formula; space group; system; method; remark; E_vac − E_F [eV]
B₂Fe₅; Cmmm; (100) slab, 7.2 Å slab; AM05; -; 4.0
AgTi₂; I4/mmm; (101) slab, 11.3 Å slab; HISS; -; 3.3
Ni₂SeY₂; R3̄m; (101̄1) slab, 13.4 Å slab; GGA-PBEsol; -; 2.8
Se₂Y₃; R3̄m; (112̄0) slab, 3.9 Å slab; GGA-PBEsol; -; 3.1
Fe₄GaZn; C2/m; (110) slab, 7.0 Å slab; r2SCAN+SOC; -; 4.6
Al₁₂Si; Im3̄; (001) slab, 11.4 Å slab; rev-vdW-DF2; -; 4.2
AsMo₂S₂; P2₁/m; (110) slab, 11.2 Å slab; vdW-DF2; doubtful: the cell's symmetry or starting geometry may have kept it from a lower structure; 4.4
SeSiY₂; R3̄m; (112̄0) slab, 10.1 Å slab; HSE06 hybrid DFT; -; 3.8
Mg2Tl; P-62m; (10-10) surface, 7.0 Å film; HSE06 hybrid DFT; -; 3.9
InSbSe; -; substitutional tellurium on the antimony site (site 2 of 2) in a sheet, substitution level 1/12; DFT-LDA; doubtful; 4.0
AgAl₃Ge₂Y₃; P6̄2m; (101̄0) slab, 6.0 Å slab; GGA-PBEsol; -; 3.1
radium telluride; -; (110) film, approx. thickness 13 Å, Cd instead of the outermost Ra; r2SCAN meta-GGA; -; 5.7
TiCoP; Pnma; (010) surface, 5.3 Å film; HSEsol; -; 4.4
BaPt; P6₃/mmc; (112̄0) slab, 5.0 Å slab; SCAN+rVV10; -; 1.7
Sn3Te; P4/mmm; (110) surface, 9.2 Å film; v2-sregTM; -; 4.0
Zr5Te4; I4/m; (101) surface, 14.3 Å film; GGA-PBEsol; -; 3.5